DFT results

| crystal | space group | case | functional | specific surface energy [J m-2] |
|---|---|---|---|---|
| rock salt lanthanum monoantimonide | Fm$\bar{3}$m | (111)-oriented surface, terminated by half a plane of Sb, with La beneath | r²SCAN+rVV10 | 1.45 |
| monoclinic C$_{2}$O$_{12}$P$_{2}$Sn$_{4}$ | P2$_{1}$/c | (010)-oriented surface, terminated by O (out of CO), with Sn, O (out of SnO), O, P, O, Sn (out of SnO), C (out of CO), 4 O, CO, Sn, SnO, O, O, P, P, O, O, SnO, Sn, CO and 4 O beneath | DFT-r2SCAN | 0.28 |
| tetragonal Sc$_{2}$Si$_{4}$V$_{3}$ | P4$_{1}$2$_{1}$2 | (110)-oriented surface, Sc$_{4}$VSi$_{4}$-terminated, with 2 Si beneath | DFT-r2SCAN | 1.93 |
| cubic AuBiCa | F$\bar{4}$3m | (110)-oriented surface, terminated by half a plane of AuBiCa, with AuBiCa beneath | r²SCAN+rVV10 | 0.99 |
| orthorhombic Al$_{8}$Fe$_{2}$La | Pbam | (110)-oriented surface, terminated by half a plane of Al, with Al beneath | DFT-r2SCAN | 1.53 |
| tetragonal La$_{5}$OSi$_{3}$ | I4/mcm | (100)-oriented surface, terminated by 2 La, with Si beneath | DFT-r2SCAN | 0.79 |
| orthorhombic CNY$_{4}$ | Imma | (110)-oriented surface, CNY4-terminated, with CNY4 beneath | DFT-r2SCAN | 0.97 |
| BaPt2S3 | P41212 | (101) surface, ending in half a plane of Pt over Ba | DFT-r2SCAN | 0.98 |
| monoclinic Al$_{4}$MgO$_{7}$ | C2/c | (110)-oriented surface, O-terminated, with Al beneath | DFT-r2SCAN | 1.77 |
| tetragonal FeO$_{4}$V$_{2}$ | I4$_{1}$/a | (110)-oriented surface, terminated by half a plane of Fe, with V$_{2}$O$_{4}$ beneath | r²SCAN+U | 1.37 |
| orthorhombic CoFe$_{3}$ | Cmcm | (110)-oriented surface, FeCo-terminated, with 2 Fe beneath | DFT-r2SCAN | 2.86 |
| monoclinic sodium hexafluorogallate (Na$_{3}$GaF$_{6}$) | P2$_{1}$/c | (010)-oriented surface, F-terminated, with F beneath | DFT-r2SCAN | 0.57 |
| orthorhombic zinc metavanadate (ZnV$_{2}$O$_{6}$) | Pbcn | (310)-oriented surface, terminated by 3 O, with ZnV$_{2}$ beneath | DFT-r2SCAN | 0.59 |
| tetragonal Al$_{2}$CaZn$_{2}$ | I4/mmm | (101)-oriented surface, terminated by half a plane of Ca, with Al beneath | DFT-r2SCAN | 1.24 |
| trigonal Al$_{2}$Ga$_{2}$LaSc | P$\bar{3}$m1 | (10$\bar{1}$1)-oriented surface, terminated by half a plane of Sc, with Ga beneath | DFT-r2SCAN | 1.17 |
| orthorhombic B$_{4}$MnPr | Pbam | (110)-oriented surface, PrB-terminated, with B beneath | DFT-r2SCAN | 2.27 |